DFT results

compound & case & functional & remark & result \\
\hline
Al-doped wurtzite Ga$_{0.75}$Sc$_{0.25}$N with Al on 33.3% of cation sites & zero stress, one Ga$_{20}$Al$_{16}$Sc$_{12}$N$_{48}$ special quasirandom structure (SQS), single-domain & GGA-PBEsol & the same calculation in r2SCAN+rVV10 missed its lab check & piezoelectric coefficient d$_{33}$ 12.1 pm/V; piezoelectric coefficient d$_{31}$ -4.7 pm/V; piezoelectric coefficient d$_{15}$ -3.3 pm/V; d$_{33}$,f of a substrate-clamped film along the c axis 7.54 pm/V \\
gadolinium-doped Hf$_{0.5}$Zr$_{0.5}$O$_{2}$ in the polar Pca2_1 phase, Gd on 12.5% of cation sites with compensating V_O on 3.12% of O sites & 0 GPa, Hf$_{14}$Zr$_{14}$Gd$_{4}$O$_{62}$ quasirandom supercell, single configuration, single domain, 1-axis on the long axis, 3-axis on the polarization vector as defined from cubic fluorite & HSE & not checked against measurements & piezoelectric coefficient d$_{33}$ -0.5 pm/V; piezoelectric coefficient d$_{31}$ 0.6 pm/V; piezoelectric coefficient d$_{32}$ -2.8 pm/V; piezoelectric coefficient d$_{15}$ 2.6 pm/V; piezoelectric coefficient d$_{24}$ 8.5 pm/V; d$_{33}$,f of a substrate-clamped film along the c axis -1.32 pm/V \\
Pca2_1 ZrO$_{2}$:(La,Gd) with 3.12% La and 3.12% Gd on the cation sublattice and 1.56% charge-compensating V_O on the O sublattice & 0 GPa, Zr$_{30}$LaGdO$_{63}$ quasirandom supercell, single configuration, single domain, 1-axis on the long axis, 3-axis on the polarization vector as defined from cubic fluorite & r²SCAN & not checked against measurements & piezoelectric coefficient d$_{33}$ -2.3 pm/V; piezoelectric coefficient d$_{31}$ -3.1 pm/V; piezoelectric coefficient d$_{32}$ -3.8 pm/V; piezoelectric coefficient d$_{15}$ -3.8 pm/V; piezoelectric coefficient d$_{24}$ 8.5 pm/V; d$_{33}$,f of a substrate-clamped film along the c axis -4.39 pm/V \\
erbium-doped HfO$_{2}$ in the polar Pca2_1 phase, Er on 12.5% of cation sites with compensating V_O on 3.12% of O sites & 0 GPa, Hf$_{28}$Er$_{4}$O$_{62}$ quasirandom supercell, single configuration, single domain, 1-axis on the long axis, 3-axis on the polarization vector as defined from cubic fluorite & r2SCAN+rVV10 & not checked against measurements & piezoelectric coefficient d$_{33}$ -1.1 pm/V; piezoelectric coefficient d$_{31}$ 2.4 pm/V; piezoelectric coefficient d$_{32}$ -3.3 pm/V; piezoelectric coefficient d$_{15}$ 4.5 pm/V; piezoelectric coefficient d$_{24}$ 8.4 pm/V; d$_{33}$,f of a substrate-clamped film along the c axis -1.57 pm/V \\
wurtzite AlN with Mg on 25% of the cation sites and Si on 25% of the cation sites & stress-free, one quasi-random Al24Mg12Si12N48 cell, single domain & r2SCAN+rVV10 & this method missed its lab check & piezoelectric coefficient d$_{33}$ 5.9 pm/V; piezoelectric coefficient d$_{31}$ -2.4 pm/V; piezoelectric coefficient d$_{15}$ -2.6 pm/V; d$_{33}$,f of a substrate-clamped film along the c axis 4.39 pm/V \\
Mg-doped wurtzite ZnO with Mg on 50% of cation sites & zero stress, one Zn$_{24}$Mg$_{24}$O$_{48}$ special quasirandom structure (SQS), single-domain & r2SCAN+rVV10 & this method missed its lab check & piezoelectric coefficient d$_{33}$ 17.7 pm/V; piezoelectric coefficient d$_{31}$ -7.8 pm/V; piezoelectric coefficient d$_{15}$ -9.9 pm/V; d$_{33}$,f of a substrate-clamped film along the c axis 8.50 pm/V \\
erbium-doped Hf$_{0.5}$Zr$_{0.5}$O$_{2}$ in the polar Pca2_1 phase, Er on 18.8% of cation sites with compensating V_O on 4.69% of O sites & 0 GPa, Hf$_{13}$Zr$_{13}$Er$_{6}$O$_{61}$ quasirandom supercell, single configuration, single domain, 1-axis on the long axis, 3-axis on the polarization vector as defined from cubic fluorite & r²SCAN & not checked against measurements; the polar phase is strongly distorted; a more distorted form of the stress-free polar phase is lower; functionals disagree widely & piezoelectric coefficient d$_{33}$ -0.9 pm/V; d$_{33}$,f of a substrate-clamped film along the c axis -1.47 pm/V \\
wurtzite ZnO with Mg on 75% of the cation sites & stress-free, one quasi-random Mg36Zn12O48 cell, single domain & r2SCAN+rVV10 & this method missed its lab check & piezoelectric coefficient d$_{33}$ 25.4 pm/V; piezoelectric coefficient d$_{31}$ -10.4 pm/V; piezoelectric coefficient d$_{15}$ -7.8 pm/V; d$_{33}$,f of a substrate-clamped film along the c axis 11.36 pm/V \\
Sn-doped wurtzite Zn$_{0.67}$Mg$_{0.33}$O with Sn on 4.17% of cation sites and charge-compensating vacancies on 4.17% of cation sites & zero stress, one Zn$_{28}$Mg$_{16}$Sn$_{2}$O$_{48}$ special quasirandom structure (SQS), single-domain & r2SCAN+rVV10 & this method missed its lab check; functionals disagree widely & piezoelectric coefficient d$_{33}$ 49.1 pm/V; d$_{33}$,f of a substrate-clamped film along the c axis 19.02 pm/V \\
polar Pca2₁ phase of HfO$_{2}$ doped with N on 3.12% of anion sites and compensated by vacancies on 1.56% of O sites & cell and ions relaxed to zero stress, Hf$_{32}$O$_{61}$N$_{2}$ cell, single-domain state, 1 along the long axis, 3 along P measured from the fluorite phase & r2SCAN+rVV10 & not checked against measurements & piezoelectric coefficient d$_{33}$ -1.4 pm/V; piezoelectric coefficient d$_{31}$ -2.1 pm/V; piezoelectric coefficient d$_{32}$ -1.8 pm/V; piezoelectric coefficient d$_{15}$ -1.8 pm/V; piezoelectric coefficient d$_{24}$ 6.6 pm/V; d$_{33}$,f of a substrate-clamped film along the c axis -2.62 pm/V \\
polar orthorhombic (Pca21) Hf0.5Zr0.5O2 with Sn on 18.8% of the cation sites & stress-free, one quasi-random Hf13Zr13Sn6O64 cell, single domain, axis 1 the long one and 3 along the polarization as counted from fluorite & HSE & not checked against measurements; uncertain, as one strain is very soft & piezoelectric coefficient d$_{33}$ -11.6 pm/V; piezoelectric coefficient d$_{31}$ -48.2 pm/V; piezoelectric coefficient d$_{32}$ 2.7 pm/V; piezoelectric coefficient d$_{15}$ -21.6 pm/V; piezoelectric coefficient d$_{24}$ 2.2 pm/V \\
calcium- and silicon-codoped wurtzite AlN, with 8.33% and 8.33% of cation sites occupied, respectively & zero stress, one Al$_{40}$Ca$_{4}$Si$_{4}$N$_{48}$ special quasirandom structure (SQS), single-domain & HSE & the same calculation in r2SCAN+rVV10 missed its lab check & piezoelectric coefficient d$_{33}$ 6.3 pm/V; piezoelectric coefficient d$_{31}$ -2.5 pm/V; piezoelectric coefficient d$_{15}$ -3.5 pm/V; d$_{33}$,f of a substrate-clamped film along the c axis 4.58 pm/V \\